formula	theory	remark	result
Mo0.25W0.75Te2 on ZrSe2	HSE06 with r2SCAN's spin-orbit shift	unreliable, as it has next to no gap	calculated bandgap of ZrSe2 1.08 eV; calculated bandgap of Mo0.25W0.75Te2 1.22 eV
MgAl2S4 on antimonene	HSE06 with r2SCAN's spin-orbit shift	-	calculated bandgap of antimonene 1.47 eV; calculated bandgap of MgAl2S4 3.02 eV
1L-SnS/1L-MoSe2	HSE06 with r2SCAN's spin-orbit shift	-	calculated bandgap of MoSe2 1.79 eV; calculated bandgap of SnS 2.13 eV
1L-PtS2/1L-MoSTe	HSE06 with r2SCAN's spin-orbit shift	-	calculated bandgap of MoSTe 1.49 eV; calculated bandgap of PtS2 2.62 eV